DFT results

Crystal  Symmetry  Case  Functional  Remark  Result
D023 hafnium trialuminide  -  at a pressure of 10 GPa  PET-OMAD-S (machine-learned potential)  -  atomic volume 15 Å³ per atom
CdMg2CoO4  Pm  -  PBEsol  doubtful  N(E) within ~0.2 eV of EF 0.102 states/eV per atom; spin polarisation near the Fermi level -83.64 %